Simulation summary

GGA-PBEsol run on tungsten (W) (space group #229), [1-11] step on the (110) surface, unreconstructed, one layer high, from the vicinal (4 3 -1) surface with terraces 9.0 Å wide, mean over the W atoms with 10 neighbours within 3.28 Å finished: outward displacement from the bulk position normal to the vicinal surface = -0.09 Å, mean bond strain with respect to the bulk crystal = -1.4 %, εd − EF (occupied states only) = -2.47 eV
r²SCAN run on interstitial H in amorphous InGaZnO4 of low density (4.75 g/cm³), mean over O sites bonded to 1 In + 1 Ga + 2 Zn (remark: a learned potential made the glass; not checked against measurements) finished: energy relative to the mean O site, charge state +1 = 0.21 eV
r²SCAN run on Sn at the [1-10]-tilt Σ3 (111) symmetric grain boundary in bcc Mo, substituting for Mo, 5.82 solute atoms per nm² finished: shortest Sn-Mo contact = 2.89 Å, Bader-analysis charge state of the tin solute (negative = electrons gained) = -0.17 e, Δδn (normal expansion, relative to clean GB) = 0.17 Å
binary-encounter-Bethe (BEB) theory on Hartree-Fock orbitals with an ωB97M-V threshold run on gaseous RhI2, name: rhodium diiodide (remark: not checked against measurements; Hartree-Fock's electronic state may differ from DFT's; a ground state's spin is unsure) finished: total cross section for ionization by electron impact at 10 eV = 0.227 Å², total cross section for ionization by electron impact at 12 eV = 1.79 Å², total cross section for ionization by electron impact at 15 eV = 4.58 Å², total cross section for ionization by electron impact at 20 eV = 8.21 Å², total cross section for ionization by electron impact at 30 eV = 12.3 Å², total cross section for ionization by electron impact at 50 eV = 14.7 Å²
PBEsol at r2SCAN's lattice run on 4H-silicon carbide, O-O pair (O_C–O_C), 4H polytype, charge 0, C1 symmetry, local vibrational mode: the highest of 2, mainly a stretch of Si-O (remark: may lie within the host's longitudinal optical band) finished: harmonic vibrational frequency = 975 1/cm
PBEsol on r2SCAN geometries run on copper (Cu) (space group #225), substitutional Li (Li_Cu) (remark: not checked against measurements) finished: impurity formation energy of Li with μ_Li = E_bulk(Li) = -0.08 eV
optB88-vdW//r2SCAN+rVV10 run on amorphous Ta2O5 surface with an OH density of 4.7 nm⁻², HfI4 adsorbed, 1.27 nm² cell (remark: not checked against measurements; includes a surface proton's move; one patch of a glass that a learned potential made; the slab has a lower form) finished: E_ads of the molecule (negative = bound) = -2.49 eV
PBE0-D3(BJ)//ωB97X-D3(BJ) run on RuI(CO)2 → RuI(CO) + CO (gas phase) (remark: not checked against measurements; a ground state's spin is unsure) finished: bond dissociation energy at 0 K = 2.27 eV
scalar-relativistic CCSD(T) run on isolated neutral Li–Hg atom pair, lowest electronic state found, relative to the separate atoms (remark: not checked against measurements) finished: potential energy of interaction with the atoms 1.3 Å apart = 12.88 eV, potential energy of interaction with the atoms 1.4 Å apart = 9.106 eV, potential energy of interaction with the atoms 1.5 Å apart = 6.499 eV, potential energy of interaction with the atoms 1.6 Å apart = 4.673 eV, potential energy of interaction with the atoms 1.8 Å apart = 2.407 eV, potential energy of interaction with the atoms 2 Å apart = 1.159 eV
RPBE//r2SCAN+rVV10 run on β-Si3N4(0001) surface with 6.0 NH2/nm² and 6.0 NH/nm², reaction N-H* + AlCl3 → N-AlCl2* + HCl (first ligand exchange), 1.50 nm² cell (remark: r2SCAN+rVV10 missed its lab check on barriers; the saddle may be that of another motion) finished: Ea from the adsorbed state = 1.50 eV, ETS relative to separated reactants = 0.15 eV, reverse activation barrier with an intermediate as starting state = 0.27 eV, overall energy barrier including desorption (largest rise from any state to a later one) = 1.52 eV
r2SCAN-D4//PBE0-D3(BJ) run on gas-phase reaction Mg(NMe2)2 → MgH(NMe2) + MeN=CH2 (remark: not checked against measurements; the saddle lies below the separated products) finished: one-step enthalpy of the transition state relative to the reactants at 298 K = 103.9 kJ/mol
r2SCAN+rVV10 run on a shorted capacitor of wurtzite Al0.67Sc0.33N (0001) between Ti-ended TiN(111) electrodes, 8 cation planes thick, ordered alloy with zigzag chains of the rarer cation, rock-salt TiN strained to fit the film, single domain, with 1/3 N added for each outermost cation at its top interface, polarized away from the top interface (remark: not checked against measurements; the electrode is strained by up to 5.6%; an interface reacted; carriers spilled into the film in r2SCAN+rVV10, so barriers and fields reflect a pinned band edge, not the interface) finished: top-interface n-type SBH change from its stoichiometric value = -1.12 eV
dielectric-dependent range-separated hybrid r2SCAN run on free-standing 1T-PtSe2 monolayer with Cr at the Pt site (remark: such values missed their lab check) finished: (+/0) charge transition level above the VBM = 0.19 eV, (+/0) charge transition level below the CBM = 2.28 eV, defect level ε(+1/0) with respect to the vacuum level = -6.25 eV, (0/-) charge transition level above the VBM = 0.98 eV, (0/-) charge transition level below the CBM = 1.49 eV, defect level ε(0/-1) with respect to the vacuum level = -5.46 eV
HSE06-D3(BJ) on r2SCAN+rVV10 geometries run on one H2O molecule on free-standing graphene with a six-atom hole (one ring) whose 6 rim atoms are replaced by O (remark: r2SCAN+rVV10 missed its lab check on the few such cases measured; partly strain, at r2SCAN+rVV10's lattice constant; only a gas that has settled in a well meets a barrier) finished: energy at the translocation transition state relative to the isolated gas species and membrane = -0.005 eV
r2SCAN+rVV10 run on RuCp2 adsorbed on fluorinated monoclinic HfO2(001), with 7.6 bridging F per nm², coverage 0.95 per nm², intact (remark: not checked against measurements; one of several forms of this termination; the surface is metastable, as it has a lower form) finished: electronic adsorption energy ΔE_ads, exothermic negative = -0.77 eV
LAK on r2SCAN geometries run on amorphous indium-zinc oxide (1:5 In:Zn), O atom (neighbours Zn at 2.00 Å (which has 4 O), Zn at 2.04 Å (4 O), Zn at 2.16 Å (4 O), In at 2.19 Å (5 O); 2.37 Å from the defect) at interstitial H (charge 0; as H on metal; nearest metals Zn at 1.6 Å, Zn at 1.8 Å, In at 2.7 Å, Zn at 2.9 Å and Zn at 2.9 Å) (remark: a learned potential made the glass; the structure isn't a minimum in HSE06; this form is never the stable one in HSE06) finished: ¹⁷O Fermi contact term = -45.5 MHz, ¹⁷O hyperfine tensor eigenvalue closest to zero = -24.7 MHz, principal ¹⁷O hyperfine coupling constant of intermediate magnitude = -25.0 MHz, principal ¹⁷O hyperfine coupling constant of largest magnitude = -86.6 MHz
HSE run on diamond-cubic Ge (space group Fd-3m), Fe on Ge's site, net spin 2 μB at charge 0 and 3 μB at charge -1, in a metastable form at charge -1 (remark: the spin is unsure; may be a broken-symmetry spin state; depends on the cell's size; such values missed their lab check) finished: emission FWHM at 0 K for electron capture in charge state 0 = 0.05 eV, full width at half maximum of the emission band at 0 K for hole capture at charge -1 = 0.03 eV
B3LYP-D4/C-PCM run on aqueous reaction of HF with Si(NHSiH3)2(NH2)–NHSiH3 (a molecular model of silicon nitride) to cleave the Si–N linkage, 3 further explicit waters, etchant at 1 mol/L, associative path (remark: this method missed its lab check; probably overstates the barrier, as another protonated group would leave first; ωB97M-V's Si-N barriers are far below those from measured etch rates) finished: ΔG at 25 °C from the lower to the upper of the two points defining the ωB97M-V barrier = 60.6 kJ/mol
r2SCAN on HSE06 geometries run on w-aluminum nitride, vacancy on the Al sublattice (V_Al), charge 0, spin 3/2, about C3v symmetry, nucleus: Al with 4 N at 1.89 to 1.91 Å, 5.94 Å from the atom with the most spin finished: quadrupole coupling constant CQ(²⁷Al) = 2.70 MHz, ∫(ρ↑ − ρ↓) dV over the atom's Voronoi cell = -0.002 electrons
B2GP-PLYP-D3(BJ)//ωB97X-D3(BJ) run on gas-phase dissociative electron attachment e⁻ + Hf(NMe2)3(NEtMe) → Hf(NMe2)2(NEtMe)⁻ + NMe2 (remark: not checked against measurements) finished: 0 K thermochemical limit for the reaction = 4.03 eV
r²SCAN run on amorphous gallium-zinc oxide (1:1 Ga:Zn), O atom (bonded to 2 Ga and 1 Zn; 3.30 Å from the defect) at an O vacancy (charge +2; the missing O was bonded to 1 Ga and 3 Zn; nearest metals Ga at 2.5 Å, Zn at 2.6 Å, Zn at 2.7 Å, Zn at 2.8 Å and Ga at 3.6 Å) (remark: such values missed their lab check; a learned potential made the glass; includes a lasting rearrangement of the glass; the sign means little, as η is near 1) finished: electric quadrupole coupling constant C_Q of the O-17 nucleus = -4.57 MHz, asymmetry ηQ of the quadrupole coupling tensor = 0.98
ωB97M-V without VV10//ωB97X-D3(BJ) run on gaseous VCl, name: vanadium monochloride (remark: not checked against measurements) finished: isotropic static electronic polarizability = 11.5 Å³
r2SCAN-D4//PBE0-D3(BJ) run on the gas-phase reaction TiMe3 → TiMe2 + Me finished: BDE_298 = 257.3 kJ/mol
B2GP-PLYP-D3(BJ)//ωB97X-D3(BJ) run on gas-phase ion-pair formation e⁻ + Hf(tBu)(OMe)3 → Hf(tBu)(OMe)2⁺ + OCH3⁻ + e⁻ (remark: not checked against measurements) finished: 0 K thermochemical limit for the reaction = 9.36 eV